Simulation summary

* Cu [Fm-3m], Ni_Cu + H_i defect complex, supercell of 108 sites, pair distance 3.99 Å, 1 shared host neighbour, H with 6 neighbouring Cu: r2SCAN Ni magnetic moment 0.00 μ_B, H magnetic moment 0.00 μ_B